r2SCAN predicts that Sc$_4$SnSiO$_4$ (Cmmm, #65) has a mean separation ⟨d⟩ between silicon and its 20 closest neighbors of 3.534 angstrom.